First-principles data

With PBEsol on HSE06 geometries, we obtain for a B_C-B_C pair in 3C-silicon carbide (3C polytype, charge +1, spin 1/2, about Cs symmetry, nucleus: Si with 3 C at 1.86 to 1.90 Å and 1 B at 2.14 Å, 2.14 Å from the atom with the most spin, mean of 2 alike) (remark: probably depends on the cell's size) a net spin on the atom (in its Voronoi cell) of 0.017 electrons.
Calculations on a Mg_Hf-S_O pair in monoclinic hafnia (charge -1, spin 1/2, on the O site with 3 Hf at a mean 2.08 Å, about C1 symmetry, nucleus: Hf with 7 O at 2.05 to 2.27 Å and 1 S at 2.88 Å, 2.88 Å from the atom with the most spin) with DD-PBE0 on HSE06 geometries (remark: this charge is never the stable one) yield a net spin on the atom (in its Voronoi cell) of -0.008 electrons.
Calculations on Mg on Hf's site next to Ti on Hf's site in HfZrO4 (space group Pc) (polar orthorhombic phase, Hf and Zr in alternate (001) planes, charge -1, spin 1/2, about C1 symmetry, nucleus: Hf with 7 O at 2.02 to 2.28 Å, 2.28 Å from the atom with the most spin) with HSE06 hybrid DFT (remark: this charge is never the stable one) yield a net spin on the atom (in its Voronoi cell) of -0.011 electrons, a net p spin on the atom (in its PAW sphere) of -0.001 electrons and a net d spin on the atom (in its PAW sphere) of -0.010 electrons.
Calculations on a N_O-Ti_Zr pair in m-zirconium dioxide (charge 0, spin 1/2, on the O site with 3 Zr at a mean 2.09 Å, about C1 symmetry, nucleus: Ti with 6 O at 1.86 to 2.35 Å and 1 N at 1.96 Å, part of the defect, 1.96 Å from the atom with the most spin) with PBEsol on HSE06 geometries (remark: this charge is never the stable one) yield a net spin on the atom (in its Voronoi cell) of -0.023 electrons.
With r2SCAN on HSE06 geometries, we obtain for an Al_Si-Au_Si pair in diamond cubic silicon (space group Fd-3m) (charge 0, spin 1, about C3v symmetry, nucleus: Si with 3 Si at 2.34 to 2.36 Å and 1 Au at 2.42 Å, 2.42 Å from the atom with the most spin, mean of 3 alike) (remark: the ground state is unsure) a net spin on the atom (in its Voronoi cell) of 0.225 electrons.